Simulation summary

We ran r2SCAN on Be₂PdO₄ (#65) and found that its volume per atom is 8 Å³ per atom.